DFT results

| formula | space group | method | remark | enthalpy of mixing ΔH_mix from the I4/mmm end members Pt4Pd3Al and Ni4Pd3Al [meV per atom] |
|---|---|---|---|---|
| Ni3PtPd3Al | C2/c | HSE | doubtful: it includes the strain energy of another functional's geometry | -80.06 |